DFT results

When ZrRhSi (P-62m) is calculated with r²SCAN, the interband ε2 (0.5 eV) is 35, the interband ε2 (0.75 eV) is 31, the interband ε2 (1 eV) is 22, the interband ε2 (1.25 eV) is 25, the interband ε2 (1.5 eV) is 26 and the interband ε2 (2 eV) is 22.

When ScRh4CuGa2 (P4/mmm) is calculated with r²SCAN, the interband ε2 (0.5 eV) is 35, the interband ε2 (0.75 eV) is 31, the interband ε2 (1 eV) is 27, the interband ε2 (1.25 eV) is 23, the interband ε2 (1.5 eV) is 22 and the interband ε2 (2 eV) is 20.

When Cu3Au-type PdAu3 is calculated with r²SCAN, the interband ε2 (3 eV) is 12 and the interband ε2 (5 eV) is 5.2.

We ran r²SCAN on La3Pd4As4 (Immm) and found that its interband ε2 (0.5 eV) is 31, its interband ε2 (0.75 eV) is 30, its interband ε2 (1 eV) is 23, its interband ε2 (1.25 eV) is 21, its interband ε2 (1.5 eV) is 14 and its interband ε2 (2 eV) is 15.